{"compound": "YCo3O6", "space_group": "C2/m, #12", "system": "He at an interstitial site", "method": "r²SCAN", "interstitial helium binding energy [eV]": -0.57, "relaxation volume of one He interstitial [Å^3]": 2.3, "difference in total cell magnetic moment (with minus without one interstitial He atom) [μ_B]": 0.00}
{"compound": "Ti3GeSi2", "space_group": "Cmcm, #63", "method": "r²SCAN", "atomic volume [Å³/atom]": 15.1}
{"compound": "Sc3Ni6Si2", "space_group": "Im-3m, #229", "system": "(310) surface plane, without spin polarization", "method": "GGA-PBEsol", "surface energy per unit area [J m-2]": 2.23}
{"compound": "SrO", "space_group": "P6_3/mmc, #194", "method": "r²SCAN", "electron band mass [m_e]": 0.75, "experiment": "SrO (Fm-3m): electron mass = 0.77 m_e (polaron, Hall mobility)"}
{"compound": "CaWB4", "space_group": "Cmmm, #65", "method": "r²SCAN", "atomic volume [Å³/atom]": 10.5}
{"compound": "Sr3As2O6", "space_group": "R-3c, #167", "method": "HSE", "theoretical Eg^dir [eV]": 4.65, "theoretical band gap with SOC [eV]": 4.59}
{"compound": "BeAl2SnN4", "space_group": "Pmn2_1, #31", "system": "(110) surface plane", "method": "r²SCAN", "surface energy per unit area [J m-2]": 2.00}
{"compound": "FeRh3Zn2", "space_group": "P-3m1, #164", "method": "r²SCAN", "theoretical density [g/cm3]": 10.32, "energy above the convex hull of competing phases [meV atom⁻¹]": 10, "cohesive energy of the solid [eV/atom]": 4.39, "N(EF) [per eV per atom]": 0.33}